Calculated properties

Na (I4/mmm); DFT-PBEsol; C13: 7.31 GPa; C33: 9.09 GPa; C44: 6.25 GPa; ν_H: 0.341; vs expt.: Na (bcc, Im-3m): Poisson's ratio = 0.34 (298 K, annealed)
tetragonal NbZr2HfO8 (I-4, no. 82); WC (remark: doubtful: it includes the strain energy of another functional's geometry); E_f: -3.31 eV per atom
L12 Au3Pd; rSCAN (remark: doubtful); ⟨v_F⟩: 9.627 10⁵ m/s
cubic AlCl3 (Pm-3m, no. 221); GW (G₀W₀@PBE); computed VBM–CBM gap: 2.70 eV
tetragonal Ga4InP5 (I-4, no. 82); DFT-PBE (remark: doubtful); electron effective mass: 0.11 m0
BiSnSbTe4, 2D sheet; HSE03; computed direct gap E_g,dir: 0.983 eV
delta-Pd2Al3; DFT-PBE; density of electronic states g(E) within roughly 0.2 eV on either side of the Fermi level: 0.239 states/eV per atom
tetragonal Ti5Te4 (I4/m, no. 87); DFT-r2SCAN; density of electronic states g(E) within roughly 0.2 eV on either side of the Fermi level: 0.721 states/eV per atom
MgCd2HgSe4 (Cm); HSE06@PBE; computed direct gap E_g,dir: 1.403 eV
trigonal GaSc2Y3N6 (P3m1, no. 156); DFT-PBE (remark: doubtful: it includes the strain energy of another functional's geometry); E_f: -1.48 eV per atom
hexagonal Co3LaAs3 (P63/mmc, no. 194); DFT-PBE; largest single-site spin moment (m_max): 0.000 μB
GeSnSSe (P4/mmm); DFT-PBE; volume: 24.1 Å³/atom